Calculated properties

According to rev-vdW-DF2, a 2D form of HgIrCl6 (C2) (layer number N = 1) has a formation energy of -0.57 eV/atom. According to PBEsol, a F_i^{0} center in BaOsBiO6 (P312) (27 atoms per supercell, pure elements as reference) has a formation energy E_f of -2.76 eV. According to HSE06, a neutral As vacancy (site 4 of 4) in Ga2AlAs2Sb (Pm) (24-atom cell) (remark: doubtful) has a total spin moment per cell of 0.000 Bohr magnetons and a largest on-site spin moment of 0.000 Bohr magnetons. At the LC-ωPBE level, ZnHgGe2P2As2 (P1) shows a calculated bandgap of 5.37 eV. At the HSE06 level, IrRhZnGa (F-43m) shows a K0 of 224 GPa. According to SevenNet-0 (machine-learned potential), the (10-10) surface of Hf3PtAl3Ge2 (P-62m) (11.7 Å thick film) has an E_surf of 1.38 J m-2. According to r2SCAN, BiSb7O12 (P1) (remark: doubtful: it includes the strain energy of another functional's geometry) has a formation energy referenced to the P21/c phases of Bi2O3 and Sb2O3 of 5.641 meV atom⁻¹. At the r2SCAN level, the (100) surface of NbW2 (Cmmm) (8.0 Å film) shows a density of electronic states g(E) within roughly 0.2 eV on either side of the Fermi level of 0.846 states/eV per atom.